Calculated properties

At the r2SCAN+rVV10 level, the reaction B-O + CH3OH → B-OCH3 + H-O of one molecule with one B-O bond in borophosphosilicate glass (Si28B6P4O75, B:P:Si = 3:2:14) (at one 1.35 Å bond picked for a low product, with the attacked B bonded to 3 O, and the leaving O to 1 B and 1 Si at an angle of 155° to the bond, at the transition state) (remark: the glass is a bond-switching model; a higher saddle may lie on the way) shows an imaginary vibrational frequency with the remaining glass atoms frozen of 1359 cm-1, a leaving-group distance d(B–O_lg) at the attacked B of 1.59 Å, a B(attacked)–O(molecule) distance of 1.49 Å, an O–H distance (O from the molecule, H the transferred atom) of 1.35 Å and a distance between the leaving-group oxygen and the transferring hydrogen of 1.22 Å.

At the r2SCAN+rVV10 level, the reaction Al-O + H2 → Al-H + H-O of one molecule with one Al-O bond in LaAlO3 in the amorphous state (at the TS of a bond of 1.81 Å taken as typical, attacked Al having 5 O neighbours, leaving O having 2 Al and 1 La neighbours at 114° and 125° from the bond) (remark: a learned potential made the glass; other bonds change too; the attacked bond doesn't fully break) shows an imaginary vibrational frequency with the remaining glass atoms frozen of 711 cm-1, a leaving-group distance d(Al–O_lg) at the attacked Al of 1.89 Å, a distance from the molecule-derived attacking H to the attacked Al site of 2.13 Å, a distance between the attacking H of the molecule and the transferred H of 1.25 Å and a distance between the leaving-group oxygen and the transferring hydrogen of 1.08 Å.

At the r2SCAN+rVV10 level, the reaction Si-N + HBr → Si-Br + H-N of one molecule with one Si-N bond in Si4O5N2 in the amorphous state (TS, typical Si–N bond of 1.73 Å, attacked Si: 2 O, 2 N, leaving N: 3 Si at 107°, 129° to the bond) (remark: a learned potential made the glass; the highest of 2 saddles; the attacked bond doesn't fully break) shows an imaginary vibrational frequency with the remaining glass atoms frozen of 603 cm-1, a leaving-group distance d(Si–N_lg) at the attacked Si of 1.81 Å, a Si(attacked)–Br(molecule) distance of 2.95 Å, a Br–H distance (Br from the molecule, H the transferred atom) of 1.85 Å and a distance between the leaving-group nitrogen and the transferring hydrogen of 1.22 Å.